Simulation summary

Cu(111) slab, initially bare, with I surface coverage of 4.6 atoms per square nanometre, 0.66 nm² supercell
functional: r2SCAN+rVV10
remark: from a provisional projection
avg. ICOHP (Cu–Cu back bonds, intact), before modification, surface Cu binding 1 added I: -0.86 eV
final-state average ICOHP of the unbroken back bonds to Cu of surface Cu atoms having 1 added I neighbours: -0.83 eV

adlayer of MoCp on Mo/Si-terminated tetragonal MoSi2(110), supercell area of 1.25 nm²
functional: RPBE//rev-vdW-DF2
remark: not checked against measurements; lies above a mixture of thinner and denser layers in rev-vdW-DF2
integral formation energy per adsorbate at 1.6 nm⁻², Mo(s)/CH₄(g)/H₂(g) references: 6.23 eV

amorphous SiOCN with 11 at.% H (Si₄₀O₄₀N₁₈C₁₀H₁₄ model), reaction Si-C + H2 → Si-H + H-C of one molecule with one Si-C bond, lowest of all such bonds tested
functional: PBE0-D3(BJ) on r2SCAN+rVV10 geometries
remark: barely checked against measurements; the glass is a bond-switching model; probably about 0.2 eV too low, to judge by coupled cluster on molecules
transition-state energy relative to the gas-phase molecule and pristine glass: 1.62 eV

wet-etch step in which the Ge-O bond of the SiGe oxide model Ge(OH)₃-OSiH₃ is acid-hydrolyzed with aqueous H₃O⁺, extra explicit waters: 3, etchant: 1 M, mechanism: associative
functional: B3LYP-D4/C-PCM
remark: this method missed its lab check; probably too high, as the hydronium must stay beside the bond
ΔG(lower → upper point) at T = 25 °C using the barrier-determining pair from ωB97M-V: 58.9 kJ/mol

wurtzite aluminium nitride (P6₃mc), v_Al, charge -2, spin 1/2, about Cs symmetry, nucleus: Al with 4 N at 1.88 to 1.90 Å, 4.62 Å from the atom with the most spin, mean of 2 alike
functional: DD-PBE0 on HSE06 geometries
integrated spin magnetization in the atom's Voronoi volume: 0.003 electrons

alpha-aluminum(III) oxide, Zn_Al, charge 0, spin 1/2, about C1 symmetry, nucleus: O with 3 Al at 1.89 to 1.99 Å and 1 Zn at 2.08 Å, with the most spin
functional: r2SCAN on HSE06 geometries
quadrupolar coupling constant χ of oxygen-17: -4.65 MHz
integrated spin magnetization in the atom's Voronoi volume: 0.273 electrons

β-trisilicon tetranitride (P6₃/m), (C_Si + Hᵢ) complex, total spin moment of 1 μB in the -2 charge state and 0 μB in the -3 charge state, with a metastable structure in the -3 charge state
functional: DD-r2SCAN
remark: it has rearranged away from the named sites; one charge is never the lowest (negative U)
trap level Et − Ev (2−/3−): 5.02 eV
trap depth Ec − Et (2−/3−): 1.94 eV

aqueous half-reaction [Cu(C2H4N4)(H2O)5]²⁺ + e⁻ ⇌ [Cu(C2H4N4)(H2O)2]⁺ + 3 H2O, ligand, in any protonation state: 3-amino-1,2,4-triazole
functional: r2SCAN-D4/SMD//B3LYP-D4 with 12 explicit outer waters
remark: the method's mean absolute error on like measurements is 0.30 V; a structure keeps a stray imaginary mode
standard potential E° vs. SHE: 0.18 V

HCOOH* + O* → HCOO* + OH* on Mo(110) (6.2 O/nm² precoverage), supercell area of 1.12 nm²
functional: rev-vdW-DF2
remark: this method missed its lab check on clean surfaces' barriers; the layer rearranges into a higher form than its reference, and a lower one may exist
barrier height from the separately adsorbed reactants: 0.15 eV
transition-state energy relative to the separately adsorbed products: 0.50 eV
transition-state energy relative to that on the clean surface, both referenced to the gas phase: 0.68 eV

SiO₂(101) (α-cristobalite, 4.9 single silanols/nm²), band of the antisymmetric C-H stretch of CH3 bonded to C (the higher in wavenumber of 2 such; 2 modes per cell) at the reacting site after the step O-H* + Hf(MeCp)2Me(OMe) → O-Hf(MeCp)2(OMe)* + CH4, 1.6 nm² surface cell
functional: rev-vdW-DF2
remark: the product may have lower forms
mean bond distance of the stretching bonds: 1.099 Å

InGaZnO₄ quenched into the amorphous state at 3 K ps⁻¹, H atom (neighbours Zn at 1.74 Å (which has 4 O), In at 2.45 Å (5 O); nearest O at 2.28 and 2.50 Å) with the most spin in its sphere at interstitial H (charge 0; as H on metal; nearest metals Zn at 1.7 Å, In at 2.4 Å, Ga at 2.5 Å, Ga at 2.6 Å and In at 3.0 Å)
functional: LAK on r2SCAN geometries
remark: a learned potential made the glass; this form is never the stable one in HSE06
isotropic part of the ¹H hyperfine tensor: 956 MHz
smallest-magnitude eigenvalue of the ¹H hyperfine matrix: 955 MHz
¹H hyperfine interaction along the principal axis of second-strongest coupling: 956 MHz
¹H A-tensor principal value (largest by absolute value): 959 MHz

SiO* → O* + Si* on Ir(111)
functional: rev-vdW-DF2
remark: not checked against measurements
energy change of the surface reaction, each species adsorbed on its own: 0.48 eV

tetragonal ZrO₂ in P42/nmc with Al at 3.12% and Y at 3.12% of the cation sites and O vacancies at 1.56% of the O sites for charge neutrality, fully relaxed, single Zr₃₀AlYO₆₃ SQS
functional: PBEsol
remark: the same calculation in r2SCAN+rVV10 missed its lab check
energy relative to the polar o-phase (Pca2_1): -6.1 meV per formula unit

HBr adsorbed on the N termination of epsilon-TaN(101̄1)
functional: rev-vdW-DF2
remark: this method missed its lab check
binding energy to the surface (negative if bound): -0.85 eV

gallium zinc oxide (amorphous, 1 Ga per 5 Zn), Zn atom (bonded to 4 O at 1.92 to 2.15 Å), quenched sample no. 1, free of defects
functional: HSE06 on r2SCAN geometries
remark: such values missed their lab check; a learned potential made the glass
⁶⁷Zn quadrupole coupling C_Q (eQV_zz/h): 21.7 MHz

bare, unpassivated NiSi(010) (space group No. 62, Pnma setting, b shortest), surface Ni atom (bonded to 5 Si, and to C and Al of the adsorbate; 0.2 Å above the adsorbate-free surface's top heavy atom) beside intact adsorbed AlMe3, 0.89 nm⁻² coverage
functional: r2SCAN ΔSCF on r2SCAN+rVV10 geometries
remark: its lab check passed, but had no case like this; the thin slab distorts; the surface is metastable, as it has a lower form; its calibration, in a metal, may not carry over; at best metastable, as a reacted form is lower
Ni 2p3/2 BE (vs. EF, one-point calibration to experiment): 853.00 eV

LiIrAl2 (Fm-3m)
functional: HSE06
remark: not checked against measurements
ρ₀λ figure of merit in the constant-mean-free-path approximation: 8.45 ×10⁻¹⁶ Ω m²

Ti substitution for Si at the Σ11 (113)[11̄0] symmetric tilt GB in fluorite CoSi₂, areal solute density 1/0.94 nm⁻²
functional: RPBE
remark: not checked against measurements; the fracture surfaces are metastable
change in ideal work of separation per segregant atom, Rice-Wang thermodynamic model, segregant remaining at its as-fractured site (negative if embrittling): 0.27 eV

polar orthorhombic (Pca21) Hf0.5Zr0.5O2 with Mg on 3.12% of the cation sites and compensating vacancies on 1.56% of the O sites, (111) film at -1% biaxial strain, one quasi-random Zr16Hf15MgO63 cell, single domain, axis 1 the long one and 3 along the polarization as counted from fluorite
functional: PBEsol
remark: not checked against measurements
elastic stiffness coefficient c44 (Voigt notation): 82 GPa
elastic stiffness coefficient c55 (Voigt notation): 84 GPa
elastic stiffness coefficient c66 (Voigt notation): 119 GPa

diamond cubic elemental silicon (Fd3̄m), Yᵢ, charge +2, spin 1/2, about C3v symmetry, nucleus: Si with 4 Si at 2.35 Å, 5.99 Å from the atom with the most spin, mean of 3 alike
functional: HSE06
integrated spin magnetization in the atom's Voronoi volume: 0.007 electrons
Ns↑ − Ns↓ in the atom's PAW sphere: 0.002 electrons
p-orbital spin population in the atom's PAW sphere: 0.002 electrons

the aqueous oxidation of the Si-H bond of Si(SiH3)3-H (a cluster model of silicon) by peracetic acid, 3 further explicit waters, etchant at 1 mol/L, one-step oxidation
functional: DLPNO-CCSD(T)/CBS//B3LYP-D4 plus ωB97M-V/SMD solvation
remark: this method missed its lab check; the change with temperature is unreliable; B3LYP-D4 and ωB97M-V disagree, so the saddle may be misplaced
decadic logarithm of the Eyring–Polanyi rate per bond in s⁻¹ at 80 °C with etchant at 1 mol dm⁻³: -6.8

the gas-phase reaction Al(CH3CH(CH3)O)(CH3)2 + Si(OCH3)(OSiH3)3 → Al(OSi(OSiH3)3)(CH3)2 + CH3CH(CH3)OCH3, second reactant: a molecular model of a methoxy group; surface modeled: silica
functional: ωB97M-V//ωB97X-D3(BJ)
remark: not checked against measurements; the new group bends back onto the metal, which a surface may not allow
ΔH_rxn at 298 K: -44.5 kJ/mol
Gibbs free energy of the products relative to the reactants at 100 °C and 1 bar: -27.6 kJ/mol
Gibbs free energy of the products relative to the reactants at 200 °C and 1 bar: -24.7 kJ/mol
Gibbs free energy of the products relative to the reactants at 300 °C and 1 bar: -22.0 kJ/mol
Gibbs free energy of the products relative to the reactants at 400 °C and 1 bar: -19.7 kJ/mol

thermal ALD of Rh on Rh(111) from RhCl3, then Zn(C2H5)2, doses: 10 Pa for 2 s then 100 Pa for 10 s, with 5 s purges
functional: a mean-field microkinetic model on rev-vdW-DF2 (worse than guessing on published processes)
remark: this model missed its lab check; saturation is unsure, as dense layers rebuild the surface; by-products leave only because the model's crowding weakens their binding; self-limited growth, with solid C favoured; growth may be false, as a reactant would probably just condense
net growth per cycle (GPC) of Rh at 300 °C: 12 atoms/nm²

an isolated pair of neutral Cl and Y atoms, lowest electronic state found, spin-unrestricted
functional: scalar-relativistic MP2
remark: unlike r2SCAN's
difference between the numbers of majority- and minority-spin electrons at 1 Å: 2
difference between the numbers of majority- and minority-spin electrons at 1.2 Å: 2
difference between the numbers of majority- and minority-spin electrons at 1.3 Å: 0.00

Ru (0001), bare, reaction Hf(OtBu)4 → C16H35HfO4* + H* (by C-H scission; Hf(OtBu)4 = tetrakis(tert-butoxo)hafnium) at a full inhibitor layer of butanethiol (bound by BuSH → C4H9S* + ½ H2; 5.7 per nm²), less one molecule per cell,, lateral cell area 1.57 nm², under 10 Pa of gas
functional: transition-state theory on r2SCAN+rVV10
remark: not checked against measurements; with estimated vibrations
Arrhenius activation energy of the reaction from the adsorbed state at 250 °C: 1.78 eV
log10 of the first-order pre-exponential factor for reaction of the adsorbed species in s⁻¹ at 250 °C: 11.4
lg(k/s⁻¹) for the reaction starting from the adsorbed state, 250 °C: -5.8
log10(k_rev/s⁻¹) at 250 °C: 9.1
log10 of the reactive sticking coefficient at 250 °C: -19.7

orthorhombic Pd₃Pb₂As (Cmc2₁), crystal structure from r²SCAN, lattice constants ordered c < b < a
functional: PBEsol
areal ballistic conductance for transport normal to the (001) plane: 0.319 ×10¹⁵ S/m²
areal ballistic conductance for transport normal to the (100) plane: 0.277 ×10¹⁵ S/m²
areal ballistic conductance for transport normal to the (010) plane: 0.308 ×10¹⁵ S/m²
areal ballistic conductance for transport normal to the (110) plane: 0.315 ×10¹⁵ S/m²
areal ballistic conductance for transport normal to the (101) plane: 0.311 ×10¹⁵ S/m²
areal ballistic conductance for transport normal to the (011) plane: 0.323 ×10¹⁵ S/m²

gas-phase dissociative electron attachment e⁻ + Rh(NMe2)3 → Rh(NMe2)2⁻ + NMe2
functional: r2SCAN-D4//ωB97X-D3(BJ)
remark: not checked against measurements; a ground state's spin is unsure
0 K thermochemical threshold energy: 1.55 eV

In₀.₅Al₀.₅As grown pseudomorphically on In₀.₅Ga₀.₅As(001), mean line of the regular Al atoms inside the In0.5Al0.5As in a stack
functional: HSE06 ΔSCF
remark: one small model of the interface; the alloy is an ordered stand-in
Al 2p BE referenced to the In₀.₅Ga₀.₅As VBM (calibrated to a single experimental peak): 73.42 eV

PF3 adsorbed on Si-terminated Mo3Si(110)
functional: RPBE//rev-vdW-DF2
remark: the same calculation in rev-vdW-DF2 missed its lab check
binding energy to the surface (negative if bound): -0.87 eV
formation energy E_f with respect to gaseous HF, PH₃ and H₂: -1.88 eV

the gas-phase dissociative electron attachment e⁻ + CoFCl2 → CoCl2 + F⁻
functional: B2GP-PLYP-D3(BJ)//ωB97X-D3(BJ)
remark: not checked against measurements
0 K thermochemical threshold energy: -0.73 eV

4H-carborundum (P6₃mc), (B_Si + v_C) complex, 4H polytype, charge 0, spin 1/2, on the hexagonal site of C and the quasi-cubic site of Si, about Cs symmetry, nucleus: Si with 3 C at 1.88 to 1.93 Å, 3.11 Å from the atom with the most spin, mean of 2 alike
functional: DD-PBE0 on HSE06 geometries
remark: the isotropic part lacks core polarization
isotropic ²⁹Si hyperfine parameter A_iso: -53.2 MHz
axial component b of the ²⁹Si hyperfine tensor (A∥ = a + 2b): -8.88 MHz

fluorine substituting for oxygen in amorphous indium gallium zinc oxide (In:Ga:Zn = 2:1:2), where the removed O had bonds to Zn (1.88 Å), Ga (2.07 Å) and In (2.16 and 2.34 Å)
functional: HSE06
remark: a learned potential made the glass; not checked against measurements; one site in one model
O vacancy filling energy relative to ½F₂ (q = 0 empty, q = +1 filled, EF at the CBM, negative if exothermic): -4.72 eV
O vacancy filling energy relative to ½F₂ (q = +2 empty, q = +1 filled, EF at the CBM, negative if exothermic): -4.05 eV